Simulation summary

rock-salt magnesium oxide, phosphorus diffusing interstitially, path: the lowest for long-range travel, charge -1 by r2SCAN meta-GGA (remark: not checked against measurements) => migration barrier at a hydrostatic volume change of -1.5% 1.348 eV, migration barrier at a hydrostatic volume change of +1.5% 1.259 eV, migration barrier at -2% biaxial strain in the (001) plane in the most favourable orientation 1.089 eV, migration barrier at +2% biaxial strain in the (001) plane in the most favourable orientation 0.990 eV, migration barrier at -1% strain under uniaxial stress along [110] in the most favourable orientation 1.297 eV, migration barrier at +1% strain under uniaxial stress along [110] in the most favourable orientation 1.151 eV
CH3C(ads) → CH2C(ads) + H(ads) on Si-terminated PtSi(011) (axes b < a < c) by rev-vdW-DF2 (remark: not checked against measurements; the surface itself rearranges) => reaction energy (each species adsorbed separately) -0.02 eV